Computed values

We ran GFN1-xTB (tight binding) on Si2GeSn (P3m1) (-1.5% isotropic strain within the (0001) plane) and found that its lowest optical phonon at the zone centre (negative if imaginary) is 34.82 cm⁻¹.
When MoReS3Te (P3m1) is calculated with r²SCAN, the density of states within about 0.2 eV of the Fermi level is 0.445 states/eV per atom.